Q: What does DFT-PBE give for the Fe-Co-Pt-Ni compound FeCoPtNi (Pmmm) (under uniaxial strain of +0.8% in the [001] direction) (remark: doubtful)?
A: The average Fermi velocity is 3.548 10⁵ m/s.

Task: estimate the PET-MAD-S 1.6 (machine-learned potential) result for Zn5HgSTe5 (P3m1) (remark: without LO-TO splitting).
Answer: highest optical phonon frequency at Γ 303 cm^-1

Q: What does DFT (r2SCAN) give for PtWS2Se2 (Imm2) (remark: doubtful: it includes the strain energy of another functional's geometry)?
A: The formation energy is -0.39 eV atom⁻¹.

Q: What does r2SCAN+rVV10 give for IrCo3Si8 (Cmmm)?
A: The electronic density of states near the Fermi level (within about 0.4 eV) is 0.294 states/eV per atom.

Task: estimate the PBE+rVV10L result for cesium lithium indium chloride (Cs2LiInCl4) (P4mm) (same cell size and shape as Cs2LiAgCl4).
Answer: calculated bandgap 2.34 eV

Task: estimate the DFT (r2SCAN) result for Al2BN3 (P63mc).
Answer: conduction-band effective mass 0.49 m_e

Q: What does DFT-PBEsol give for Li3SbTe3S (R3m)?
A: The lowest optical phonon frequency at Γ (imaginary shown as negative) is 25.58 cm^-1.

Q: What does optB88-vdW give for ordered Sn0.125Si0.375Ge0.5 (I-42m) (remark: doubtful: it includes the strain energy of another functional's geometry)?
A: The formation energy is 0.08 eV atom⁻¹.